Simulation summary

formula, space group, theory, Im ε_inter at ħω = 3 eV, Im ε_inter at ħω = 5 eV
HfTaSi2As2, P4mm, r2SCAN, 25, 16